Calculated properties

At the GGA-PBEsol level, Cd-site Ga in wurtzite-stannite CdCu₂SiS₄ (1/4 substitution) (remark: doubtful: the moment doesn't fit the electron count, so bands are partly filled on this k-mesh) shows a net μ_spin per cell of 0.791 Bohr magnetons and a maximum atom-resolved spin moment of 0.175 Bohr magnetons.
According to PBEsol+SOC, Al-site Au in AlCoMn₂ (F4̄3m, #216) (doped with 25% gold) (remark: doubtful: the moment doesn't fit the electron count, so bands are partly filled on this k-mesh) has a net μ_spin per cell of 28.98 Bohr magnetons, a maximum atom-resolved spin moment of 3.173 Bohr magnetons and a maximum absolute local orbital moment of 0.050 Bohr magnetons.
At the HSE level, Mo-site Mn (site 4 of 4) in RuMo₃N₄ (P6̄m2, #187) (doped with 5.56% manganese) (remark: doubtful) shows a net μ_spin per cell of 12.63 Bohr magnetons.
At the r²SCAN level, a neutral Ga vacancy (site 4 of 7) in Ga7AlAs7Sb (R3m) (48-atom cell) (remark: doubtful) shows a net μ_spin per cell of 0.250 Bohr magnetons and a maximum atom-resolved spin moment of 0.049 Bohr magnetons.
At the r2SCAN+D3(BJ) level, As-site S (site 3 of 5) in Ga₆In₂As₅Sb₃ (P3m1, #156) (1/15 substitution) (remark: doubtful: the moment doesn't fit the electron count, so bands are partly filled on this k-mesh) shows a net μ_spin per cell of 0.572 Bohr magnetons and a maximum atom-resolved spin moment of 0.048 Bohr magnetons.
At the GGA-PBEsol level, a neutral Pb vacancy in ordered PbSe₀.₅Te₀.₅ (I4₁/amd, #141) (periodic cell with 32 atoms) (remark: doubtful: the moment doesn't fit the electron count, so bands are partly filled on this k-mesh) shows a net μ_spin per cell of 0.702 Bohr magnetons and a maximum atom-resolved spin moment of 0.123 Bohr magnetons.
According to GGA-PBEsol, Mn substituting for Cu in Cu2HgSnTe4 (I-42m) (1 in 8) (remark: doubtful: the moment doesn't fit the electron count, so bands are partly filled on this k-mesh) has a net μ_spin per cell of 4.75 Bohr magnetons and a maximum atom-resolved spin moment of 3.878 Bohr magnetons.
According to AM05, Si-site B in β-K2SO4-type Ba₂SiO₄ (1/4 substitution) has a net μ_spin per cell of 1 Bohr magnetons and a maximum atom-resolved spin moment of 0.511 Bohr magnetons.
According to r2SCAN+rVV10, S-site Ga (site 3 of 8) in AsS₂ (P2₁, #4) (1/16 substitution) has a net μ_spin per cell of 1 Bohr magnetons and a maximum atom-resolved spin moment of 0.095 Bohr magnetons.
According to MS1, Ag substituting for Mo in wolframite-type MgMoO4 (P2/c) (12.5% Ag) has a net μ_spin per cell of 1 Bohr magnetons and a maximum atom-resolved spin moment of 0.406 Bohr magnetons.
According to r²SCAN, a neutral Fr vacancy in InAgFr₂Cl₆ (Fm3̄m, #225) (periodic cell with 40 atoms) (remark: doubtful) has a net μ_spin per cell of 1 Bohr magnetons.
At the rVV10 level, a neutral I vacancy (site 3 of 4) in ZrI₄ (C2/c, #15) (periodic cell with 40 atoms) shows a net μ_spin per cell of 1 Bohr magnetons and a maximum atom-resolved spin moment of 0.311 Bohr magnetons.
According to GGA-PBEsol, a neutral Cs vacancy in CsB₃H₈ (Cmcm, #63) (periodic cell with 72 atoms) has a net μ_spin per cell of 0.987 Bohr magnetons and a maximum atom-resolved spin moment of 0.033 Bohr magnetons.
At the GGA-PBEsol level, In-site Ti in InBiO₃ (Pnma, #62) (1/8 substitution) shows a net μ_spin per cell of 0.999 Bohr magnetons and a maximum atom-resolved spin moment of 0.544 Bohr magnetons.
According to GGA-PBEsol, Pd-site Au in Ni₂PdSc (P4/mmm, #123) (1/8 substitution) (remark: doubtful) has a net μ_spin per cell of 3.017 Bohr magnetons.
According to HSE, a neutral Cu-on-In antisite in Cu2InO4 (I41/a) (28-atom cell) has a net μ_spin per cell of 2 Bohr magnetons and a maximum atom-resolved spin moment of 0.770 Bohr magnetons.
At the GGA-PBEsol level, Cr-site Ta in C40 CrSi₂ (P6₂22, #180) (1/9 substitution) (remark: doubtful) shows a net μ_spin per cell of 0.163 Bohr magnetons and a maximum atom-resolved spin moment of 0.047 Bohr magnetons.
At the DFT-LDA level, Al-site Ni in orthorhombic AlAgO₂ (1/8 substitution) shows a net μ_spin per cell of 2.999 Bohr magnetons and a maximum atom-resolved spin moment of 1.775 Bohr magnetons.
According to HSE12s, a neutral Mn vacancy in MnTlCs₂Cl₆ (Fm3̄m, #225) (periodic cell with 40 atoms) has a net μ_spin per cell of 15 Bohr magnetons and a maximum atom-resolved spin moment of 4.559 Bohr magnetons.
According to r²SCAN, a neutral O vacancy in RuKTeO₆ (P312, #149) (periodic cell with 27 atoms) (remark: not the ground state) has a net μ_spin per cell of 7 Bohr magnetons and a maximum atom-resolved spin moment of 1.670 Bohr magnetons.
According to HSE, Hg-site Ag (next to 4 Te) in ordered HgS₀.₂₅Te₀.₇₅ (P4̄m2, #115) (1/16 substitution) (remark: doubtful) has a net μ_spin per cell of 1 Bohr magnetons.
According to r2SCAN+rVV10, O-site N in CoMgO₃ (R3̄, #148) (1/24 substitution) has a net μ_spin per cell of 7 Bohr magnetons and a maximum atom-resolved spin moment of 0.920 Bohr magnetons.
At the optPBE-vdW level, S-site As in UOS (P4/nmm, #129) (1/8 substitution) shows a net μ_spin per cell of 14.53 Bohr magnetons and a maximum atom-resolved spin moment of 1.906 Bohr magnetons.
At the TASK level, a neutral Yb-on-K antisite in YbK₂CsP₂O₈ (P3̄m1, #164) (periodic cell with 28 atoms) (remark: 4f levels left out; 4f moments left out) shows a net μ_spin per cell of 1 Bohr magnetons and a maximum atom-resolved spin moment of 0.141 Bohr magnetons.
According to r2SCAN+D3(BJ), a neutral O vacancy (next to 1 Hf and 2 V) in TiHfV₄O₁₀ (Amm2, #38) (periodic cell with 48 atoms) has a net μ_spin per cell of 24 Bohr magnetons and a maximum atom-resolved spin moment of 1.603 Bohr magnetons.
According to r2SCAN+D3(BJ), a neutral Te-on-In antisite in a sheet of InAuTe₂ (periodic cell with 32 atoms) has a net μ_spin per cell of 1 Bohr magnetons and a maximum atom-resolved spin moment of 0.353 Bohr magnetons.
At the DFT-LDA level, Pt-site Bi (site 1 of 2) in Pt₃VS₈ (P3̄m1, #164) (1/9 substitution) (remark: doubtful) shows a net μ_spin per cell of 3.404 Bohr magnetons.
At the GGA-PBEsol level, Mg-site In in gamma-Mg₂SiO₄ (1/16 substitution) (remark: doubtful) shows a net μ_spin per cell of 0.481 Bohr magnetons and a maximum atom-resolved spin moment of 0.098 Bohr magnetons.
According to rev-vdW-DF2, La-site Ba in LaK₂RbBr₆ (R3, #146) (1/4 substitution) has a net μ_spin per cell of 1.004 Bohr magnetons and a maximum atom-resolved spin moment of 0.152 Bohr magnetons.
At the GGA-PBEsol level, O-site F (site 2 of 4) in JBW zeolite SiO₂ (1/24 substitution) shows a net μ_spin per cell of 1 Bohr magnetons.
At the r²SCAN level, a neutral O vacancy (next to 2 Ru) in 6H-perovskite Ru₂CaBa₃O₉ (periodic cell with 30 atoms) (remark: not the ground state; doubtful: the cells may be in different spin or electronic states, so their differences needn't come from the stated change) shows a net μ_spin per cell of 10 Bohr magnetons and a maximum atom-resolved spin moment of 1.649 Bohr magnetons.
At the GGA-PBEsol level, Cl substituting for N in zinc-blende GaN (F-43m) (1 in 16) (remark: doubtful) shows a net μ_spin per cell of 0.367 Bohr magnetons and a maximum atom-resolved spin moment of 0.017 Bohr magnetons.